DFT results

AlB5N4P2 (Cm, No. 8), P = 4 GPa / rev-vdW-DF2 / a: 14.49 Å / unit-cell edge length b: 2.794 Å / lattice constant c: 8.612 Å / crystal density: 2.465 g/cm3 / mean NN distance: 1.567 Å / distance from phosphorus to the closest atom in its first coordination shell: 1.763 Å
MgZnCl4 (P-4m2, No. 115) / PET-MAD-S 1.6+D3(BJ) (machine-learned potential) / softest optical mode frequency at q = 0 (negative if unstable): 48.43 1/cm
CsCl-type TiCu, initially CsCl-type / revPBE / DOS near EF (about ±0.2 eV): 1.932 states/eV per atom / mean Fermi velocity ⟨vF⟩: 1.916 10⁵ m/s
VCo2Ge (Fm-3m, No. 225), P = 8 GPa / PBEsol / DOS near EF (about ±0.2 eV): 1.248 states/eV per atom / mean Fermi velocity ⟨vF⟩: 1.663 10⁵ m/s / near-EF spin polarization: 10.66 % / highest spin moment of any atom: 0.921 μ_B
CuAu-ordered InGaSb2 (P-4m2), +2% biaxial strain in the (001) plane / PET-OMAD-S+D3(BJ) (machine-learned potential) / mean atomic volume: 31 Å^3/atom
K2Sr8Si3S5 (Fmm2, No. 42), P = 0.5 GPa / r²SCAN / calculated electronic band gap: 0.0 eV
RuCoPdSi6 (P3m1, No. 156) / PET-OMat-S (machine-learned potential) / B0: 147 GPa
orthorhombic Ag2SO4 (Fddd), -1% biaxial strain in the (100) plane / mBJ (remark: doubtful) / harmonic mean of the directional hole effective masses: 1.937 m_e
LiAlF4 (R-3m, No. 166) / PBE / enthalpy of formation: -3.1 eV atom⁻¹
C11b WSi2, under uniaxial strain of -1.2% in the [110] direction / PBEsol / average lateral strain: 0.171 %
CrTiNbN3 (P-3m1, No. 164) / HSE06 / magnetic moment per atom: 0.4 μB/atom
HfNiGe2 (Pmn21, No. 31) / PBEsol / enthalpy of formation: -0.4 eV atom⁻¹
ZnSc2Se4 (I-42m, No. 121) / PBE / me*: 0.66 m_e
GaBP2 (P3m1), +0.8% biaxial strain in the (0001) plane / HSE06@PBE / calculated lowest direct bandgap: 1.760 eV
MgGeO3 (Cm, No. 8), +4.5% [010]/[100] shear strain / PBE / total energy per atom referenced to zero strain: 4.842 meV per atom / shearing stress (τ): 3.050 GPa
TaVCN (P3m1, No. 156) / r²SCAN / DOS near EF (about ±0.2 eV): 0.633 states/eV per atom / mean Fermi velocity ⟨vF⟩: 3.178 10⁵ m/s
Bi2RuAlO6 (P4/mmm), on the lattice of Bi2RuTiO6 / PBEsol / magnetic moment per atom: 0.1 μB/atom
BaMnSn2 (I4/mmm, No. 139) / r²SCAN / magnetic moment per atom: 0.0 μB/atom
Bi2Te2Se (R-3m) / LDA / mean atomic volume: 32 Å^3/atom
RbGaH4 (I-4m2), +1.5% shear strain between [001] and [110] / MACE-MPA-0 (machine-learned potential) / total energy per atom referenced to zero strain: -0.347 meV per atom / shearing stress (τ): -0.345 GPa
Pb3ZrTi2O9 (P-3m1, No. 164) / PBE / softest optical mode frequency at q = 0 (negative if unstable): -129.9 1/cm
MgMn2Se4 (Fd-3m, No. 227) / PBEsol (remark: doubtful) / DOS near EF (about ±0.4 eV): 0.803 states/eV per atom / near-EF spin polarization: -49.36 %
InBNSb (P3m1, No. 156), +1.5% biaxial strain in (11-20), no Poisson relaxation / r²SCAN / total DOS at the Fermi energy: 0.149 states/eV per atom
Zn2SSe (P3m1) / PET-OMAD-S (machine-learned potential) / enthalpy of formation: -0.7 eV atom⁻¹